DFT results

DFT (PBEsol) gives RbHg [P1̄] an electronic density of states near the Fermi level (within about 0.4 eV) of 0.546 states/eV per atom. DFT (r2SCAN) gives VPt₂Si₃ [P4̄m2] a net spin moment of 0.16 μB per atom. SG4 gives Cu5Ge [C2/m] a theoretical energy band gap of 0.00 eV. hybrid DFT (HSE06) predicts that a neutral Pt vacancy (4-fold site) in Ba₂Pt₃PdGe₄ [P4̄m2] (30-atom host supercell, chemical potentials taken from the elemental phases) (remark: doubtful: it includes the strain energy of another functional's geometry) has a formation enthalpy of 1.88 eV.